Calculated properties

Q: What does r2SCAN meta-GGA give for interstitial H in zinc-blende GaAs in F-43m?
A: The metastable E(0/-1) - E_VBM is 0.30 eV.

Task: estimate the r2SCAN with HSE06 band edges result for interstitial Ga in BaGaSnH in P3m1 (remark: further charges may be stable).
Answer: unpaired-spin count for q = +3 0.00, unpaired-spin count for q = +2 1 and unpaired-spin count for q = +1 0.00

Q: What does r2SCAN meta-GGA give for the (100) facet of RuIn3 in P4_2/mnm, #136 (outermost layer RuIn2, subsurface RuIn2, from the bulk band edges)?
A: The electron affinity is 3.9 eV.

Task: estimate the r2SCAN with HSE06 band edges result for aluminum at the silicon position (AlSi) in wurtz-stannite Cu2HgSiS4 (in the growth that favours it most).
Answer: defect formation energy of the 0 charge state for EF at the valence band edge 1.10 eV and defect formation energy of the -1 charge state for EF at the valence band edge 1.17 eV

Q: What does r2SCAN meta-GGA give for the neutral oxygen vacancy (VO) in diopside (CaMgSi2O6) in C2/c, #15 (site 8f at 0.14 0.25 0.68, O-rich)?
A: The formation energy before relaxation is 6.35 eV and the total magnetic moment change ΔM is 0.0 Bohr magnetons.

Q: What does r2SCAN with HSE06 band edges give for the palladium vacancy (VPd) in BaDy2PdO5 in P4/mbm, #127 (in the growth that favours it most) (remark: further charges may be stable)?
A: The defect formation energy of the +2 charge state for EF at the valence band edge is 2.01 eV, the defect formation energy of the 0 charge state for EF at the valence band edge is 3.02 eV, the defect formation energy of the -1 charge state for EF at the valence band edge is 3.80 eV and the defect formation energy of the -2 charge state for EF at the valence band edge is 4.61 eV.

Task: estimate the r2SCAN+rVV10 result for the neutral cadmium vacancy (VCd) in MgCdGe2As4 in I-4, #82 (Cd-rich).
Answer: formation energy before relaxation 3.04 eV and total magnetic moment change ΔM 0.0 Bohr magnetons

Q: What does PBE0 give for Ca on Hf's site next to F on O's site in monoclinic HfO2 in P21/c?
A: The binding energy for Ca_Hf^{-2} + F_O^{+1} ⇌ (Ca_Hf–F_O)^{-1} (positive if bound) is 1.02 eV.